First-principles data

* hexagonal elpasolite AlNaCs2F6: r2SCAN+rVV10 (remark: without LO-TO splitting) highest Γ-point phonon frequency 630 cm^-1